Computed values

| formula | symmetry | system | theory | remark | result |
|---|---|---|---|---|---|
| an O vacancy with added N near the interface of amorphous Al2O3 on amorphous InGaZn4O7 | - | 1.0 Å into the amorphous InGaZn4O7 from interface 1 | HSE06 | one site in one model; this method missed its lab check | one third of the trace of the 14N hyperfine tensor A, atom with the most spin, charge state +3 23.6 MHz |
| gas-phase ion-pair formation e⁻ + CH2=CHCN → C2H3⁺ + CN⁻ + e⁻ | - | parent molecule: acrylonitrile | PBE0-D3(BJ)//ωB97X-D3(BJ) | not checked against measurements | thermodynamic threshold energy at 0 K 10.60 eV |
| In-Ga-Zn oxide (amorphous, 2:2:1 metal atomic ratio) | - | In atom (bonded to 6 O at 2.11 to 2.49 Å), pristine, quenched model 2 | LAK on r2SCAN geometries | such values missed their lab check, which had only other elements; a learned potential made the glass | ¹¹⁵In NQCC (C_Q) -106 MHz |
| m-O₂Zr | - | palladium interstitial | G0W0 from r2SCAN + r2SCAN relaxation energies | a lower state may be missing; less sure for a partly filled d or f shell; an unsure finite-size correction; a charge may not be stable; the host's gap may be too narrow; not converged with the cell's size; not checked against measurements | E(2+/3+) - E_VBM 0.06 eV |
| isolated Mo adatom on Ir(110) | - | - | transition-state theory on RPBE with PBEsol's prefactor | the same calculation in r2SCAN+rVV10 missed its lab check on barriers | single-path hopping rate in the most favorable direction at 25 °C 0.086 s⁻¹; single-path hopping rate in the most favorable direction at 100 °C 40 s⁻¹; single-path hopping rate in the most favorable direction at 250 °C 44000 s⁻¹; single-path hopping rate in the most favorable direction at 400 °C 2.2e+06 s⁻¹ |
| Gd-substituted wurtzite AlN (8.33% cation-site substitution) | - | (0001) epitaxial film, biaxial strain of 0%, alloy modelled by one Al₄₄Gd₄N₄₈ SQS, spatially uniform P reversal passing through hexagonal BN-like layers | HSE06 on r2SCAN+rVV10 geometries | 4f levels left out | calculated Eg (at the transition state) 3.60 eV |
| H⁻ + C₂HF channel in DEA to gaseous CH₂=CF | - | parent molecule: 1-fluorovinyl radical | B2GP-PLYP-D3(BJ)//ωB97X-D3(BJ) | not checked against measurements | thermodynamic threshold energy at 0 K 1.60 eV |
| tetragonal (P42/nmc) ZrO2 with Gd on 6.25% of the cation sites and compensating vacancies on 1.56% of the O sites | - | clamped to the polar phase's (001) plane at +1% biaxial strain, in its own lowest orientation, one quasi-random Zr30Gd2O63 cell | LDA | the same calculation in r2SCAN+rVV10 missed its lab check; functionals disagree widely | average low-frequency dielectric constant at constant strain 48.9; zero-frequency out-of-plane permittivity, strain-clamped, with in-plane fourfold axis 60.3; smallest principal static relative permittivity, strain-clamped 21.7; median principal value of the static relative permittivity tensor, constant strain 55.0; maximum principal value of the clamped static dielectric tensor (constant strain) 70.1 |
| P21/c Hf₀.₅Zr₀.₅O₂ with 6.25% of the cations replaced by Pb, charge-balanced by O vacancies at 3.12% site concentration | - | stress-free, Hf₁₅Zr₁₅Pb₂O₆₂ SQS supercell, one configuration | r2SCAN+rVV10 | not checked against measurements | Hill bulk modulus, BH 153 GPa; Hill-averaged shear modulus 90 GPa |
| the gas-phase dissociation SiMe3(OMe)⁺ → SiMe2(OMe)⁺ + CH3 | - | - | ωB97M-V//ωB97X-D3(BJ) | not checked against measurements | energy change on dissociation at 0 K 0.69 eV |
| rock-salt MgO | - | yttrium-on-magnesium substitution, charge +1, atom: Mg with 6 O at 2.05 to 2.16 Å, 3.1 Å from the defect | HSE06 ΔSCF on r2SCAN geometries | such values missed their lab check, which had only other elements; the frozen core may make Mg's shifts 10 to 20% too large | Mg 2p core-level binding energy shift from the defect-free crystal 0.50 eV |
| isolated Sn atom dissolved in sp²-bonded a-BN | - | charge q = +2, EF − E_VBM = Eg/2, mean of the per-cell minimum-energy sites | r2SCAN | not checked against measurements; the glass is a bond-switching model; the glass settled further in some cells | incorporation energy with respect to bulk Sn 1.04 eV; solution energy referenced to the isolated Sn atom -2.09 eV |
| N replacing O near the interface of an amorphous HfO₂ layer on amorphous InGaZn₄O₇ | - | in the amorphous InGaZn₄O₇, 6.7 Å away from interface 1 | TASK | one site in one model; a metastable level in HSE06; the glass itself may hold the carrier; includes a wider rearrangement of the stack; the same calculation in HSE06 missed its lab check | Fermi level above the amorphous InGaZn₄O₇ VBM at which charge states +1 and 0 have equal formation energy 0.76 eV |
| In_Li point defect in R3c LiNbO₃, located at the 180° domain wall with wall plane (112̄0) | - | Y wall, defect charge +2, fractional position (0.25, 0.25, 0.25) in the non-polar parent's rhombohedral cell, areal density one defect per 82 Å² | LDA on r2SCAN+rVV10 geometries | not checked against measurements; uncorrected for its images' field, which can attract the wall | energy of attraction between the defect and the domain wall (negative if they repel) 0.008 eV; magnitude of the defect energy difference between the two domains 0.003 eV |
| gas-phase ion-pair formation e⁻ + AlHMeCl → AlHCl⁺ + CH3⁻ + e⁻ | - | - | PBE0-D3(BJ)//ωB97X-D3(BJ) | not checked against measurements | thermodynamic threshold energy at 0 K 11.00 eV |
| isolated neutral Ga–Xe diatomic system | - | lowest potential curve found, separated-atom asymptote set to zero | scalar-relativistic ωB97M-V | not checked against measurements | V(r = 0.7 Å) 803.3 eV; V(r = 0.8 Å) 489.6 eV; V(r = 0.9 Å) 301.1 eV; V(r = 1 Å) 190.4 eV; V(r = 1.1 Å) 124.7 eV; V(r = 1.2 Å) 84.21 eV |
| Cu | Fm-3m | free-standing 0.21 nm thick (111) film, 1 atomic layer, 300 K, current along [10-1] | r2SCAN | not checked against measurements | Sharvin conductance per unit width with EF shifted by -0.2 eV 3.50 G₀/nm; Sharvin conductance per unit width with EF shifted by -0.1 eV 3.54 G₀/nm; Sharvin conductance per unit width with EF shifted by +0.1 eV 3.62 G₀/nm; Sharvin conductance per unit width with EF shifted by +0.2 eV 3.65 G₀/nm |
| amorphous Ga₂O₃ (a-Ga₂O₃) | - | O atom (bonded to 3 Ga; 2.67 Å from the defect) at an O vacancy holding one H (charge +1; as H on metal; the missing O was bonded to 4 Ga; nearest metals Ga at 1.8 Å, Ga at 2.1 Å, Ga at 2.2 Å, Ga at 2.3 Å and Ga at 3.4 Å) | r2SCAN | not checked against measurements; a learned potential made the glass; without the cell's charged background, about 0.2 eV higher per unit of positive charge; with the core hole its sign may differ | ΔEB(O 1s, initial state) with respect to the pristine-film O average 0.13 eV; ΔEB(O 1s, initial state) with respect to the same site in the defect-free cell 0.20 eV |
| Ta3B2 | P4/mbm | - | r2SCAN+rVV10//rev-vdW-DF2 | not checked against measurements | free energy of formation at 200 °C from harmonic phonons -0.741 eV/atom; free energy of formation at 300 °C from harmonic phonons -0.736 eV/atom; free energy of formation at 400 °C from harmonic phonons -0.732 eV/atom |
| In-Ga-Zn oxide (amorphous, 4:2:3 metal atomic ratio) | - | Zn atom (with a share of the trapped electrons; neighbours O at 1.86, 2.00 and 2.21 Å; nearest metal In at 2.60 Å; 1.64 Å from the defect) at an O vacancy holding one H (charge -1; as H on metal; the missing O was bonded to 1 In, 1 Ga and 2 Zn; nearest metals Zn at 1.6 Å, In at 2.0 Å, In at 2.2 Å, Zn at 2.3 Å and Ga at 3.0 Å) | LAK ΔSCF on r2SCAN geometries | not checked against measurements; a learned potential made the glass; it may ionize in a larger cell; metals trap two of the electrons, and in HSE06 such forms are almost never as stable as charge +1; without the cell's charged background, about 0.2 eV higher per unit of positive charge | XPS chemical shift ΔEb of the Zn 2p level relative to its mean in the defect-free film 0.12 eV |
| In-Ga-Zn oxide (amorphous, 3:1:1 metal atomic ratio) | - | In atom (bonded to 6 O; 3.82 Å from the defect) at an O vacancy holding one H (charge +1; as H on metal; the missing O was bonded to 3 In; nearest metals In at 2.1 Å, In at 2.1 Å, In at 2.1 Å, Ga at 3.5 Å and In at 3.8 Å) | r2SCAN | such values missed their lab check, which had only other elements; a learned potential made the glass; the sign means little, as η is near 1 | ¹¹⁵In NQCC (C_Q) 161 MHz; η (EFG) 0.98 |
| bare Ru(0001) | - | reaction HfCp(NMe2)3 → Hf(C5H5)(NMe2)2* + NMe2* (HfCp(NMe2)3 = (cyclopentadienyl)tris(dimethylamido)hafnium) at a full inhibitor layer of aniline (bound by aniline → C6H6N* + ½ H2; 1.9 per nm²), 1.57 nm² cell, gas at 10 Pa | transition-state theory on rev-vdW-DF2//r2SCAN+rVV10 | not checked against measurements; an unconfirmed saddle; with estimated vibrations | log10 of the first-order rate constant for reaction of the adsorbed species, in s⁻¹, at 250 °C -12.9 |
| perovskite compound SrSnO₃ | - | (111) epilayer, 0% equibiaxial strain, Pnma | DD-PBE0 on r2SCAN+rVV10 geometries | not checked against measurements | calculated Eg 4.14 eV |
| gas-phase reaction SeCl(NH2) → SeCl + NH2 | - | - | a collision-limit estimate on ωB97M(2)//PBE0-D3(BJ) | not checked against measurements | log10 of an upper bound on the high-pressure rate constant in s⁻¹ at 200 °C -11.6; log10 of an upper bound on the high-pressure rate constant in s⁻¹ at 300 °C -6.6; log10 of an upper bound on the high-pressure rate constant in s⁻¹ at 400 °C -3.0 |
| monoclinic HfO2 | P21/c | Nb on Hf's site | r2SCAN with HSE06 band edges | such peaks were too low in GaN; this method missed its lab check on levels | PL band maximum ħω_max for radiative capture of a VBM hole in charge state 0 3.01 eV |
| the reaction HCOOH* → CHOH* + O* on Rh(111) | - | - | harmonic transition-state theory on optB88-vdW//rev-vdW-DF2 | the same calculation in rev-vdW-DF2 missed its lab check on barriers | base-10 logarithm of the forward reaction rate constant in s⁻¹ at 200 °C 1.2; base-10 logarithm of the forward reaction rate constant in s⁻¹ at 300 °C 3.1; base-10 logarithm of the forward reaction rate constant in s⁻¹ at 400 °C 4.4; log₁₀(k_−1/s⁻¹), reverse step, per site with θ = 1 for each reacting adsorbate, T = 300 °C 5.4; base-10 logarithm of the reactive sticking coefficient at 300 °C -6.8 |
| H-covered (0001) surface of GaN | - | neutral Al atom on Ga's site, three-quarters of the surface atoms H-terminated, A = 1.05 nm² per cell | rev-vdW-DF2//r2SCAN+rVV10 | r2SCAN+rVV10 missed its lab check | segregation energy from the fifth atomic layer to the top atomic layer (a covered site) (negative if favourable) 0.57 eV; segregation energy from the fifth atomic layer to the top atomic layer (a threefold site) (negative if favourable) 0.36 eV; total-energy difference E3 − E5 for segregation from the fifth to the third atomic layer 0.01 eV |
| Os | P63/mmc | free-standing 0.86 nm thick (0001) film, 4 atomic layers, 300 K, current along [1-100] | RPBE on rescaled r2SCAN geometries | not checked against measurements | ballistic conductance per unit width G/W 16.0 G₀/nm; Sharvin conductance per unit cross section GSh/A 1.43 ×10¹⁵ S/m²; ballistic conductance per unit area relative to bulk 1.28; conductivity ratio σ/σ_bulk assuming equal, constant relaxation times 1.09 |
| one additional Al atom in an amorphous SiO₂ network carrying one OH group per six Si atoms | - | charge state +1, averaged over cells | HSE06 on r2SCAN geometries | not checked against measurements; the glass is a bond-switching model; a lower path may be missing | migration barrier over 10 Å from the lowest-energy site 4.10 eV |
| amorphous SiO₂ after drying, with 1.4 free OH/nm² and exposed, strained Si centers | - | O atom (bonded to S, and to Si of the surface) of intact adsorbed MeSO3H, adsorbate coverage of 0.69 per nm² | HSE06 ΔSCF on r2SCAN+rVV10 geometries | not checked against measurements; one small patch, and a learned potential made the glass; the surface is metastable, as it has a lower form; at best metastable, as a reacted form is lower | O 1s XPS chemical shift from O bound to S in gas-phase methanesulfonic acid (MSA) 1.34 eV |
| CZr | Fm3̄m | copper diffusion by exchange with a vacancy, substitutional on the C site, paired with V_C | PBEsol on r2SCAN geometries | not checked against measurements | solute–vacancy binding enthalpy at 0 K (positive when the pair is bound) 0.11 eV |
| PdGa5 | I4/mcm | r2SCAN structure | LAK + Boltzmann transport with a constant mean free path | the same calculation in r2SCAN missed its lab check; so anisotropic that a polycrystal's value can lie far from the mean | low-field Hall coefficient R0 for H ∥ a at T = 295 K 3.00 ×10⁻¹⁰ m³/C; ordinary part of the weak-field Hall coefficient at 295 K for H//c (RH < 0 if electron-like) 1.25 ×10⁻¹⁰ m³/C; direction-averaged ordinary low-field Hall coefficient RH at 295 K (negative for electrons) 2.42 ×10⁻¹⁰ m³/C |